First-principles data

## 4H-GaSe, sheet, 2-layer slab
r2SCAN+D3(BJ) results
electron affinity: 3.7 eV
expt.: GaSe (phase not stated): electron affinity = 3.35 eV

## Ru2CoNiAl4 intermetallic in R-3m, v_Co^0 center, 32-atom simulation cell
PBE results
remark: doubtful
average DOS within approximately ±0.4 eV of the Fermi level: 0.276 states/eV per atom

## K4CdAs2 (potassium cadmium arsenide) in R-3m, Ba_K center (10-fold site), site fraction 1/16
PBE results
remark: doubtful: it includes the strain energy of another functional's geometry
substitution energy: -0.4 eV

## Cd3Ga2SnO8 (cadmium gallium tin oxide) in Cm
PBE results
average volume per atom: 13 Å3/atom

## ScSbSe2Te in R3m, sheet, layer number N = 1
r2SCAN results
average electron effective mass: 0.16 m₀

## ordered Ba0.5Sr0.5Mg in Cm, (010) slab, 6.1 Å slab
PBE results
average DOS within approximately ±0.2 eV of the Fermi level: 1.355 states/eV per atom

## NbMoAs2 in P-6m2
SevenNet-l3i5 (machine-learned potential) results
formation energy per atom: -0.2 eV atom⁻¹

## CdMg4O5 in I-4m2, N substituting for O (site 3 of 3), 20% N
mBJ results
total magnetic moment per cell: 1 μB
maximum local spin moment: 0.808 μB

## CdLi2GeO4 in C2221
HSE06@PBE results
calculated band gap: 4.0 eV

## AlSb in F-43m, (110) surface, 4.4 Å film
HSE06@PBE results
calculated lowest direct bandgap: 2.242 eV
expt.: bulk AlSb (zincblende, F-43m): smallest direct gap = 2.39 eV (at zone centre, extrapolated to 0 K)

## Al2TaNbO8 in Cm
r2SCAN results
remark: doubtful: the cell and its end members may not have kept one structure
mixing enthalpy with respect to Cmc21 AlTaO4 and Cmc21 AlNbO4: 1.391 meV/atom

## Fe2BaPAs in I4mm, (100) slab, 7.7 Å slab
PET-OMat-S (machine-learned potential) results
specific surface energy: 1.1 J m⁻²